When a free-standing (0001) nanofilm (thickness 0.71 nm) of tungsten carbide (P-6m2) (thickness 5 atomic layers, two W-terminated surfaces, T = 300 K, I ∥ [11-20]) is calculated with PBEsol on rescaled r²SCAN geometries (remark: not checked against measurements), the ballistic conductance per width (Fermi level shifted by -0.2 eV) is 6.03 G₀/nm, the ballistic conductance per width (Fermi level shifted by -0.1 eV) is 5.99 G₀/nm, the ballistic conductance per width (Fermi level shifted by +0.1 eV) is 5.70 G₀/nm and the ballistic conductance per width (Fermi level shifted by +0.2 eV) is 5.50 G₀/nm. When interstitial Pd in anatase TiO2 (I41/amd) is calculated with DD-RSH-CAM (remark: a further charge may be stable; a lower state may be missing; this method missed its lab check), the highest stable charge is 4 e and the lowest stable charge is 0.00 e. When perovskite-structured SrTiO₃ ((111) film at +2% biaxial strain, space group Cc, pseudocubic axes a ≤ b ≤ c) is calculated with r²SCAN+rVV10 (remark: this method missed its lab check; functionals give different space groups; the cell is polar, so this may be a frozen ferroelectric's response; r2SCAN+rVV10 missed a lab check of how strain shifts anatase's soft mode; omits the quantum motion that keeps real SrTiO3 non-polar), the soft-mode frequency along a is 48 cm-1, the soft-mode frequency along b is 49 cm-1, the soft-mode frequency along c is 48 cm-1, the soft-mode share of the ionic permittivity along a is 0.10, the soft-mode share of the ionic permittivity along b is 0.22 and the soft-mode share of the ionic permittivity along c is 0.10. When the reaction GaCl3(NH3)* + NH3(g) → GaCl3(NH3)2* at a top Ga atom (originally bonded to 3 O) on bare β-Ga2O3(010) (1.37 nm² cell) is calculated with rev-vdW-DF2//r²SCAN+rVV10 (remark: not checked against measurements; a state may be metastable; the surface is metastable, as it has a lower form), the reaction energy of the ligand's uptake is -0.91 eV. We ran r2SCAN on an O atom (bonded to 1 In, 2 Ga and 1 Zn; 3.62 Å from the defect) at interstitial H (charge +1; as a hydroxyl; nearest metals Ga at 2.3 Å, Zn at 2.6 Å, In at 2.8 Å, In at 2.9 Å and In at 3.0 Å) in amorphous InGaZnO₄ (a-InGaZnO₄) (remark: such values missed their lab check; a learned potential made the glass; includes a lasting rearrangement of the glass; the sign means little, as η is near 1) and found that its quadrupole coupling C_Q of ¹⁷O is 2.57 MHz and its field-gradient asymmetry η is 0.90. When the reaction O-H* + WCl5 → O-WCl4* + HCl on amorphous SiO₂ surface bearing 4.1 OH groups per nm² (in-plane cell area 1.45 nm², pressure of the gas 10 Pa) is calculated with transition-state theory on rev-vdW-DF2//r²SCAN+rVV10 (remark: this method missed its lab check on sticking probabilities; a lower path may exist; one patch of a glass that a learned potential made; the saddle may be that of another motion; the slab has a lower form), the log10 of the net rate per site in s⁻¹, ignoring competing reactions (150 °C) is 3.5, the log10 of the net rate per site in s⁻¹, ignoring competing reactions (250 °C) is 2.7, the log10 of the net rate per site in s⁻¹, ignoring competing reactions (350 °C) is 2.2 and the log10 of the net rate per site in s⁻¹, ignoring competing reactions (450 °C) is 1.9. We ran r²SCAN ΔSCF on HSE06 geometries on an O atom (bonded to 4 Zr at 2.15 to 2.36 Å; 5.4 Å into the monoclinic ZrO2 from the interface) in a stack of monoclinic ZrO2(001) on amorphous SiO2 (remark: atoms' shifts narrowly missed their lab check; one small model of the interface) and found that its core-level O 1s binding-energy shift (relative to the mean line inside the monoclinic ZrO2) is 0.25 eV. When a layer of adsorbed CN on the Si-terminated PtSi(011) slab (axes labelled so that b < a < c) (surface cell area 1.58 nm²) is calculated with rev-vdW-DF2, the work function (10.1 per nm²) is 8.22 eV and the mean Bader charge per adsorbate (10.1 per nm²) is -0.69 e. We ran r²SCAN+rVV10//rev-vdW-DF2 on the reaction 3 NiCp(NO)(g) + AlCl3(g) + 21/2 H2(g) → Ni3Al(s) + 3 CpH(g) + 3 HCl(g) + 3 NH3(g) + 3 H2O(g) (remark: this method missed its lab check, putting depositions too far uphill) and found that its electronic reaction energy is -9.44 eV, its reaction free energy with each gas at 1 bar (200 °C) is -7.10 eV, its reaction free energy with each gas at 1 bar (300 °C) is -6.94 eV and its reaction free energy with each gas at 1 bar (400 °C) is -6.75 eV. When a Re-for-Zr substitution (Re_Zr) in monoclinic zirconia (P2₁/c) (μ_tot(q = +3) = 0 μB, μ_tot(q = +2) = 1 μB) is calculated with DD-r²SCAN (remark: the host also self-traps holes; such values missed their lab check), the emission width at 0 K (hole capture at charge +2) is 0.51 eV. We ran B3LYP-D4/C-PCM on the first intermediate in the aqueous cleavage of the Si-Cl bond of SiCl3-Cl by water (3 further explicit waters, in pure water, associative path; at this point: adduct) and found that its Si-Cl distance (bond to the leaving group) is 2.108 Å, its Si-O distance (new bond) is 1.816 Å and its angle between the new bond and the bond to the leaving group is 87 degrees. When gaseous BMe2(iPr) (name: isopropyldimethylborane) is calculated with binary-encounter-Bethe (BEB) theory on Hartree-Fock orbitals with an ωB97M-V threshold (remark: not checked against measurements), the peak total electron-impact ionization cross section is 16.0 Å² and the electron energy at the peak of the ionization cross section is 74 eV. When the unimolecular decomposition of RuO₄(g) to RuO₃(g) and O(g) is calculated with r²SCAN-D4//ωB97X-D3(BJ) (remark: not checked against measurements), the bond dissociation energy at 0 K is 4.58 eV. When the reaction [C5HF6O2]* + Mo(CO)6 → [C5HF6O2]Mo(CO)5* + CO at a full inhibitor layer of hexafluoroacetylacetone (enol) (bound by Hhfac → C5HO2F6* + ½ H2; 2.0 per nm²) on bare W(110) slab (1.48 nm² supercell) is calculated with r²SCAN+rVV10 (remark: not checked against measurements; the top may be a constrained point on the way into the layer), the transition-state energy (relative to the separated reactants) is 0.01 eV. We ran HSE06 ΔSCF on r²SCAN+rVV10 geometries on a Cl atom (in ClH2Si; bonded to Si) of reacted SiH2Cl2 (split into ClH2Si (on Si) and Cl (on Si)) on bare Si(100), with buckled dimers (p(2×2)) (coverage 0.85 per nm²) (remark: its lab check passed, but had no case like this; other products may be lower) and found that its core-level Cl 2p3/2 binding energy (from the vacuum level of the adsorbate-free surface, calibrated to one measured line) is 204.60 eV. We ran rev-vdW-DF2 on atomic O adsorbed on Ru(10-15) precovered with 8.9 CO per nm² (1.35 nm² cell) (remark: the layer rearranges into a higher form than its reference, and a lower one may exist; the search may have missed a lower arrangement of the layer) and found that its shortest bond from adsorbate O to surface Ru is 1.90 Å. When free-standing 2H-WS₂ ML with Ti at one W site and an H atom adsorbed beside it is calculated with r²SCAN+rVV10 (remark: the same atoms are lower as another defect; not checked against measurements), the formation energy when neutral (from hcp Ti, H2 gas and bcc W) is -0.20 eV. We ran RPBE//r²SCAN+rVV10 on the reaction Cl(g) → Cl(surface) on TiN(100) surface carrying 1.4 adsorbed chlorine atoms per nm², with no adsorbates beforehand (0.71 nm² surface cell) (remark: not checked against measurements) and found that its mean reaction energy (from zero up to this coverage) is -3.56 eV. We ran a collision-limit estimate on PBE0-D3(BJ) on the gas-phase reaction SnMeCl3 → SnMeCl2 + Cl (remark: not checked against measurements) and found that its log10 of an upper bound on the high-pressure rate constant in s⁻¹ (200 °C) is -22.7, its log10 of an upper bound on the high-pressure rate constant in s⁻¹ (300 °C) is -15.7 and its log10 of an upper bound on the high-pressure rate constant in s⁻¹ (400 °C) is -10.7. We ran r²SCAN+rVV10 on Cu_4 on β-Si₃N₄(10-10) (4.5 NH₂ nm⁻² and 4.5 NH nm⁻²) (unreacted with the surface) (remark: this method missed its lab check; may include a change of the surface itself; an atom lies within the surface) and found that its energy of the heaped or upright form less the flat-lying form is 0.08 eV. When the gas-phase reaction SiHMe(OEt)2 → SiH2Me(OEt) + MeCHO is calculated with ωB97M-V//PBE0-D3(BJ) in PySCF (remark: not checked against measurements), the reaction enthalpy at 298 K is 179.7 kJ/mol. We ran LAK on r²SCAN geometries on an In atom (neighbours O at 2.10, 2.12, 2.18, 2.20, 2.26 and 2.38 Å; nearest metal Ga at 2.95 Å; 4.54 Å from the defect) at an O vacancy holding one H (charge 0; as H on metal; the missing O was bonded to 3 Ga; nearest metals Ga at 1.7 Å, Ga at 1.8 Å, Ga at 2.2 Å, Ga at 3.4 Å and Ga at 3.5 Å) in amorphous indium gallium oxide with an atomic In:Ga ratio of 1:5 (remark: not checked against measurements; a learned potential made the glass; it may ionize in a larger cell; the isotropic part lacks core polarization; this form is never the stable one in HSE06) and found that its isotropic ¹¹⁵In hyperfine coupling is 81.0 MHz, its principal ¹¹⁵In hyperfine value (smallest in size) is 80.0 MHz, its principal ¹¹⁵In hyperfine value (middle in size) is 80.0 MHz and its principal ¹¹⁵In hyperfine value (largest in size) is 82.0 MHz. When the aqueous reaction CH3COOH + Ga(OH)2(OGa(OH)2(H2O))(H2O) → Ga(OH)2(OC(O)(CH3))(H2O) + Ga(OH)3(H2O) (pure water as a continuum only, non-dissociated solutes at 1 mol/L) is calculated with LC-ωPBE-D3(BJ)/SMD//B3LYP-D4 (remark: checked against only a few measurements), the Gibbs energy of reaction at 25 °C is 25.3 kJ/mol. When one Cl2 molecule in Si₃₂P₄O₇₄ supercell representing PSG with Si/P = 8 (site of lowest insertion energy in one supercell, nearest atom of the unperturbed glass 2.67 Å from its center, tightest contact Cl–O 2.84 Å) is calculated with r²SCAN on r²SCAN+rVV10 geometries (remark: not checked against measurements; the glass is a bond-switching model), the solution energy (from the free gas, negative if bound) is 0.40 eV.